{"formula": "clean, 2×1-reconstructed (001) face of silicon", "case": "band of the Si-H stretch of SiH bonded to three Si (one mode per cell) at the reacting site after the step Ge2H6(g) → Ge2H5* + H* (at neighbouring atoms of two dimers in one row (bare Si and bare Si)), 2.4 nm² cell", "xc": "PBEsol", "remark": "the product may have lower forms", "harmonic frequency ω [cm⁻¹]": 2070}
{"formula": "amorphous SiO2 with 4.1 OH per nm²", "case": "band of the symmetric Si-O stretch of O bonded to C and Si (mixed with the skeletal bend at Si bonded to C and three O; one mode per cell) at the reacting site after the step O-H* + SiPh(OMe)3 → O-SiPh(OMe)2* + MeOH, 1.5 nm² cell", "xc": "PBEsol", "remark": "such values missed their lab check in r2SCAN+rVV10; one small patch, and a learned potential made the glass; the product may have lower forms", "harmonic frequency ω [cm⁻¹]": 765}
{"formula": "InGaZnO4", "sg": "P2/m", "case": "N on O's site next to Zn on Ga's site, Ga and Zn ordered in rows, charge +3, C1 symmetry, local vibrational mode: the highest of 3", "xc": "RPBE at r2SCAN's lattice", "remark": "its lab check passed, but had no case like this", "harmonic frequency ω [cm⁻¹]": 1056}
{"formula": "β-Si3N4(0001) (NH2: 6.0 nm⁻², NH: 6.0 nm⁻²)", "case": "band of the twist of NH2 bonded to two Si (mixed with the Mo-N stretch of N bonded to Mo and Si; the higher in wavenumber of 2 such; one mode per cell) at the reacting site after the step N-MoF5* + NH3 → N-MoF4(NH2)* + HF (earlier: MoF6 binds at N-H and loses F as HF; one surface proton had also moved), 1.5 nm² cell", "xc": "rev-vdW-DF2", "remark": "such values missed their lab check in r2SCAN+rVV10; the product may have lower forms", "harmonic frequency ω [cm⁻¹]": 1105}
{"formula": "4H-carborundum", "sg": "P63mc", "case": "H_i–B_Si complex, 4H polytype, charge 0, C3v symmetry, local vibrational mode: the highest of 3, mainly a stretch of C-H", "xc": "r2SCAN", "harmonic frequency ω [cm⁻¹]": 3065, "harmonic frequency calculated in the 96-atom host supercell with one k-point [cm⁻¹]": 3070, "harmonic frequency with the defect's H replaced by D [cm⁻¹]": 2235, "harmonic frequency with ¹³C replacing one ¹²C atom 1.09 Å from the defect's H [cm⁻¹]": 3058}
{"formula": "hydroxylated (-111) face of monoclinic-phase HfO2 with singly coordinated OH at 2.3 nm⁻² and bridging OH at 2.3 nm⁻²", "case": "band of the bend of OH bonded to two Hf (the higher in wavenumber of 2 such; 2 modes per cell) at the reacting site before the step O-H* + WF6 → O-WF5* + HF, 1.3 nm² cell", "xc": "rev-vdW-DF2", "remark": "such values missed their lab check in r2SCAN+rVV10", "intensity-weighted average harmonic wavenumber [cm⁻¹]": 1075}
{"formula": "cubic scandium(III) oxide", "sg": "Ia-3", "case": "V_Sc–N_O complex, charge +2, C1 symmetry, local vibrational mode: the 2nd highest of 3, an asymmetric O-N-O stretch", "xc": "RPBE at r2SCAN's lattice", "remark": "its lab check passed, but had no case like this", "harmonic frequency ω [cm⁻¹]": 1184}
{"formula": "gaseous RhBr3⁺", "case": "quartet, cation of: rhodium tribromide", "xc": "ωB97X-D3(BJ)", "remark": "a ground state's spin is unsure; the ion may have a lower form", "harmonic vibrational wavenumber (mode 1 of 6, in increasing order) [cm⁻¹]": 64, "harmonic vibrational wavenumber (mode 2 of 6, in increasing order) [cm⁻¹]": 68, "harmonic vibrational wavenumber (mode 3 of 6, in increasing order) [cm⁻¹]": 79, "harmonic vibrational wavenumber (mode 4 of 6, in increasing order) [cm⁻¹]": 268, "harmonic vibrational wavenumber (mode 5 of 6, in increasing order) [cm⁻¹]": 347, "harmonic vibrational wavenumber (mode 6 of 6, in increasing order) [cm⁻¹]": 380}